[RPBE on r2SCAN geometries] palladium (Pd) (space group No. 225), hexagonal stacking inclusion, four layers thick, on (111), both faces together (remark: not checked against measurements): fault energy per unit area = 272 mJ/m²
[r2SCAN + one-dimensional multiphonon theory with HSE06 coupling] wurtzite GaN (space group P63mc), Sn on Ga's site next to a vacancy of Ga, net spin 2 μB at charge 0 and 1 μB at charge -1 (remark: from an extrapolated curve; other routes probably dominate; such values missed their lab check badly, and real capture can be far faster): hole capture cross section by direct multiphonon emission at 300 K for the defect in charge state -1 = 2.2e-16 cm²
[HSE06 ΔSCF on r2SCAN+rVV10 geometries] am-SiO2 with a surface OH concentration of 4.1 per nm², Si atom (in a molecule with no bond to the surface; bonded to 3 O and C) of intact adsorbed Si(nPr)(OMe)3, coverage 0.69 per nm² (remark: not checked against measurements; one small patch, and a learned potential made the glass; the surface is metastable, as it has a lower form): core-level Si 2p3/2 binding-energy shift (relative to Si bonded to 3 O and C in gaseous Si(nPr)(OMe)3) = 0.32 eV
[harmonic transition-state theory on RPBE//rev-vdW-DF2] SiH2Br2* → SiHBr2* + H* on the Si-terminated C54-TiSi2(111) surface (remark: no saddle, as the path falls straight to the products): log10 of the backward rate constant in site⁻¹ s⁻¹ at 300 °C and unit coverages = 8.7, log10 of the reactive sticking coefficient at 300 °C = -6.5
[RPBE at r2SCAN's lattice] monoclinic gallium oxide, Mg(Ga)–H(i) pair, charge 0, at a 6-fold site of Ga, C1 symmetry, local vibrational mode: the 2nd highest of 2, a bend or wag of H across its bond to O: harmonic vibrational wavenumber = 1181 cm-1
[transition-state theory on r2SCAN+rVV10] bare Ru(0001), reaction C6H9* + H2O → hexyne + OH* at a full inhibitor layer of 3-hexyne (bound by hexyne → C6H9* + ½ H2; 3.2 per nm²), 1.57 nm² cell, gas at 10 Pa (remark: this method missed its lab check on layers' densities and losses): Arrhenius-form activation energy for release of the gaseous product from the surface at 250 °C = 2.74 eV, log10 of the product desorption prefactor in s⁻¹ (250 °C) = 19.9, log10(k_des/s⁻¹) of the gaseous product at 250 °C = -6.5
[rev-vdW-DF2] surface reaction RhF_ad → Rh_ad + F_ad on I/Rh(111) (I precoverage 4.0 atoms nm⁻²), 1.01 nm² cell (remark: this method missed its lab check on clean surfaces' barriers; the saddle has no imaginary mode on a rigid slab): barrier height from the adsorbed reactant to the transition state = 0.45 eV, reverse activation energy relative to the separately adsorbed products = 0.27 eV, ΔΔE_TS (covered − clean, each vs. gas phase) = -0.22 eV
[transition-state theory on optB88-vdW//r2SCAN+rVV10] Cu2O(100) with 5.6 bridging OH per nm² (a model of copper's native oxide), reaction Ru(EtCp)2 → C14H17Ru* + H* (by C-H scission; Ru(EtCp)2 = bis(ethylcyclopentadienyl)ruthenium) at a full inhibitor layer of aniline (bound by aniline + OH* → C6H6N* + H2O; 4.2 per nm²), 1.43 nm² cell, gas at 10 Pa (remark: not checked against measurements; a surface atom is drawn up, over an unknown barrier; from a constrained structure, not a true saddle; with estimated vibrations): activation energy for reaction out of the adsorbed state from the Arrhenius equation at 250 °C = 3.50 eV, log10 of the surface reaction rate constant relative to the adsorbed state, k in s⁻¹, T = 250 °C = -19.7, log10 of the reaction probability at 250 °C = -30.2
[DFT (LDA)] polar orthorhombic (Pca21) ZrO2 with Sc on 6.25% of the cation sites and Nb on 6.25% of the cation sites, stress-free, one quasi-random Zr28Sc2Nb2O64 cell, uniform polarization reversal with oxygen crossing the cation planes, through Pbcm (remark: the same calculation in r2SCAN+rVV10 missed its lab check; real films switch at far lower fields): intrinsic coercive field from the maximum slope of the switching path, forward = 14.4 MV/cm, theoretical intrinsic coercivity from the steepest slope of the polarization-reversal path, backward = 14.3 MV/cm
[r2SCAN+rVV10 on rescaled rev-vdW-DF2 geometries] S_Al in NiAl(110) (Al/Ni-terminated, site depth 2.1 Å) (remark: the same calculation in rev-vdW-DF2 missed its lab check on pure metals): reaction energy for substituting S for Al, consuming H2S(g) and releasing H2(g) and Al(s) = 2.42 eV, E_segr from a like site at 4.2 Å depth to this site (negative if exothermic) = -0.39 eV
[B2GP-PLYP-D3(BJ)//ωB97X-D3(BJ)] dissociative (e,2e) ionization of gas-phase CoCl2(C2H4) to C2H4⁺ and neutral CoCl2 (remark: not checked against measurements): reaction threshold energy from thermochemistry at 0 K = 10.81 eV
[HSE06 on r2SCAN+rVV10 geometries] polar orthorhombic (Pca21) HfO2 with Y on 12.5% of the cation sites, Ce on 6.25% of the cation sites and compensating vacancies on 3.12% of the O sites, stress-free, one quasi-random Hf26Y4Ce2O62 cell, lowest unconstrained path found for polarization reversal in 32 formula units (remark: not checked against measurements; the polar phase is strongly distorted): polarisation switching barrier = 71.2 meV per formula unit
[HSE06 (relaxed in HSE06)] a-In-Ga-Zn-O (In:Ga:Zn = 5:1:3) containing an H_i defect, 168-atom sample no. 1, Fermi level at the conduction band minimum, against ½H2 (remark: a learned potential made the glass; the activation energy is too high, to judge by measurements): formation plus migration energy for long-range diffusion, from the lowest-energy site, charge state +1 = 0.03 eV
[HISS] interstitial O in amorphous InGaZnO4 of low density (5.24 g/cm³), at a site where it rests at charge 0 as a peroxide ion, with O bonded to Ga at 1.93 Å, In at 2.14 Å, and O bonded to In at 2.24 Å, Zn at 2.31 Å, In at 2.31 Å, Fermi level at the conduction band minimum, against ½O2 (remark: a learned potential made the glass; not checked against measurements, and a related check on crystals missed; one site in one model): ΔEf (charge 0) = 0.89 eV, ΔEf (charge -2) = -1.28 eV
[ωB97X-D3(BJ)] gaseous RuH2(CO)⁺, doublet, rearranged, cation of: carbonyldihydridoruthenium (remark: a ground state's spin is unsure): net Hirshfeld charge on the Ru atom = 0.73 e, Hirshfeld atomic charge of each H = 0.07 e, Hirshfeld spin population on the Ru atom = 0.98, Hirshfeld atomic spin population of each H = 0.01
[r2SCAN+rVV10] anatase TiO2 with 1 Sn for Ti in 8 formula units, stress-free, space group P-42m (remark: not checked against measurements): average bond length dav of Ti = 1.949 Å, minimum Ti bond distance d_min = 1.904 Å, ECoN(Ti) = 5.9, largest deviation of Ti from its ideal lattice site = 0.07 Å, average bond length dav of Sn = 2.032 Å, minimum Sn bond distance d_min = 2.014 Å
[LAK on r2SCAN geometries] amorphous In-Ga-Zn oxide (In:Ga:Zn = 1:1:4), Zn atom (neighbours O at 1.92, 1.93, 2.02 and 2.04 Å; nearest metal Ga at 2.88 Å; 2.36 Å from the defect) at interstitial H (charge 0; as H on metal; nearest metals Zn at 1.8 Å, Zn at 2.1 Å, Ga at 2.4 Å, Zn at 2.4 Å and Zn at 2.9 Å) (remark: a learned potential made the glass; this form is never the stable one in HSE06): integrated s spin density within the atom's PAW sphere = -0.003 electrons, α minus β p-electron population in the atom's PAW sphere = -0.003 electrons, d spin density integrated over the atom's PAW sphere = 0.004 electrons
[rev-vdW-DF2//r2SCAN+rVV10] TiN (100) surface, bare before adsorption, with 8.4 × 10¹⁴ O atoms/cm² adsorbed, removal of one surface atom as NO(g), 0.71 nm² cell (remark: not checked against measurements; a rebuilt layer, which a real surface needn't reach; an upper bound; the slab may be too thin): lowest-energy removal cost among the sites examined, any ligands taken off the surface = 4.61 eV
[optB88-vdW//rev-vdW-DF2] WOI4(a) → WOI3(a) + I(a) on the W(110) facet (remark: the same calculation in rev-vdW-DF2 missed its lab check; a reactant or product has no intact minimum): transition-state energy relative to the gas-phase reactant = -6.82 eV
[DFT-r2SCAN] aluminum nitride (AlN) (space group No. 186), wurtzite structure, in shear on (0001) along [1-100], other stresses relaxed (remark: this method missed its lab check): ideal shear strength τ_max (first peak of true stress vs. strain) = 22.1 GPa, ratio of ideal shear strength to shear modulus = 0.178
[PBE0-D3(BJ)//ωB97X-D3(BJ)] gaseous Co(acac)2, name: bis(acetylacetonato)cobalt (remark: not checked against measurements; the double hybrid and the other functionals disagree; a ground state's spin is unsure): electron affinity (adiabatic) = 0.11 eV, anion vertical detachment energy = 0.68 eV
[r2SCAN on r2SCAN+rVV10 geometries] borosilicate glass with four B to 15 Si (modelled as Si30B8O72), reaction B-O + H2O → B-OH + H-O of one molecule with one B-O bond, mean over 3 typical bonds (remark: the same calculation in r2SCAN+rVV10 missed its lab check on reaction energies; the glass is a bond-switching model): product-state energy with the free molecule plus empty glass as the zero of energy (negative = more stable) = -0.11 eV
[DFT-r2SCAN] copper (Cu) (space group No. 225), freestanding 0.51-nm-thick (110)-oriented thin film, 4 atomic layers: g(EF), electronic density of states per atom at the Fermi level = 0.340 states/(eV atom)
[HSE06 on r2SCAN geometries] amorphous In-Ga-Zn-O (In:Ga:Zn = 1:1:2), Zn atom (with a share of the trapped electrons; neighbours O at 1.94, 2.02 and 2.17 Å; nearest metal In at 2.63 Å; 2.33 Å from the defect) at interstitial H (charge -1; as a hydroxyl; nearest metals Zn at 2.3 Å, Zn at 2.4 Å, In at 2.5 Å, Zn at 2.8 Å and Zn at 3.1 Å) (remark: such values missed their lab check; a learned potential made the glass; metals trap two of the electrons, and in HSE06 such forms are almost never as stable as charge +1): C_Q(⁶⁷Zn) = 23.1 MHz, electric-field-gradient (EFG) asymmetry η = 0.38
[HSE06-D3(BJ)//r2SCAN+rVV10] amorphous Ta2O5 film surface with an areal OH density of 4.7/nm², (dimethylamino)trimethylsilane adsorbed, 1.27 nm² cell (remark: not checked against measurements; one patch of a glass that a learned potential made; the slab has a lower form): energy of molecular adsorption, with negative values meaning bound = -1.44 eV
[DFT-HSE06] bixbyite indium oxide (space group No. 206), Se(O) (remark: a further charge may be stable): lowest stable defect charge state = 0.00 e
[PBE0-D3(BJ)//ωB97X-D3(BJ)] O⁻ formation from gaseous PdO(OH) by electron-induced ion-pair dissociation, leaving Pd(OH)⁺ (remark: not checked against measurements): reaction threshold energy from thermochemistry at 0 K = 10.32 eV
[PBEsol ΔSCF on r2SCAN+rVV10 geometries] am-Al2O3 with a surface OH concentration of 7.2 per nm², O atom (bonded to C) of intact adsorbed CoCp(CO)2, coverage 0.90 per nm² (remark: its lab check passed, but had no case like this; one small patch, and a learned potential made the glass; the surface is metastable, as it has a lower form): O 1s core ionization energy (relative to the vacuum level of the surface with no adsorbate, calibrated using one experimental peak) = 539.11 eV, O 1s relative binding energy (substrate line set to zero) = 3.06 eV
[DD-PBE0] a-In-Sn-Zn-O (In:Sn:Zn = 3:1:2) containing an H_i defect, 145-atom sample no. 4 (remark: a learned potential made the glass; the activation energy is too high, to judge by measurements): long-range diffusion barrier relative to the most stable site, q = +1 = 1.13 eV
[LC-ωPBE-D3(BJ)/SMD//B3LYP-D4] splitting of SiF3-OAs(OH)2 (model cluster for arsenic-doped oxide) at its Si–O bond with H3PO4 as the etchant in aqueous medium, 3 further explicit waters, etchant at 1 mol/L, associative path (remark: this method missed its lab check; the change with temperature is unreliable): log10 of the Eyring rate constant per bond (s⁻¹) at 80 °C and 1 M etchant = 4.5, log10 of the Eyring rate constant per bond (s⁻¹) at 160 °C and 1 M etchant = 3.9
[ωB97X-D3(BJ)] gaseous CH2=CHCN⁻, doublet, anion of: acrylonitrile (remark: more diffuse functions might bind the anion more; the ion is at best metastable): C–H bond length = 1.084 Å, shortest carbon–carbon bond length = 1.393 Å, max. bond length d(C-C) = 1.417 Å, C–N bond length = 1.175 Å
[r2SCAN+rVV10] amorphous sp²-bonded BN, one Ne atom, at one cell's bottleneck, in a ring of 7 B and 7 N atoms, centred 2.01 Å from the nearest atom of the undisturbed glass, closest contact Ne to N 2.27 Å (remark: not checked against measurements; the glass is a bond-switching model): permeation activation energy EP (maximum along the most favorable pathway through the glass, measured from the free gas) = 1.94 eV, diffusion barrier (highest point on the lowest-barrier path through the glass, relative to the lowest-energy site) = 2.12 eV, ZPVE contribution to the permeation energy barrier = 0.04 eV